Simulation summary

We ran r²SCAN+rVV10 on Cl-covered Pt(110) at a coverage of 1.1 Cl atoms/nm², starting from the clean surface (0.87 nm² cell) (remark: from a provisional projection; its electronic state is in doubt; r2SCAN+rVV10's magnetism here may be an artefact) and found that its baseline mean ICOHP per surviving Pt–Pt back bond, prior to modification, surface Pt that goes on to bond 1 added Cl is -1.25 eV and its average back-bond ICOHP to Pt after surface modification (unbroken bonds, surface Pt with 1 added Cl) is -1.15 eV.